DFT (PBEsol) gives tetragonal CsMnSb (cesium manganese antimonide) (P4/nmm) (constrained to the RbMnSb lattice) an electron band mass of 0.47 m0.